Calculated properties

crystal	space group	method	bulk modulus [GPa]
Sn3PbS4	Pm-3m, cubic	SevenNet-0 (machine-learned potential)	53
PtCu2Al2	C2/m, monoclinic	DFT (PBE)	146